HfCoCuAl (Pmm2), keeping the TiCoCuAl lattice; DFT (PBEsol); electronic density of states near the Fermi level (within about 0.2 eV): 0.587 states/eV per atom; mean Fermi speed: 4.113 10⁵ m/s; Drude ħω_p (rms average over x, y and z): 5.030 eV; directionally averaged resistivity–mean free path product: 9.333 10⁻¹⁶ Ω m²
alpha′-Ag3In, ε_[111] = -0.5%, uniaxial; DFT (PBEsol); electronic density of states near the Fermi level (within about 0.2 eV): 0.295 states/eV per atom; mean Fermi speed: 12.22 10⁵ m/s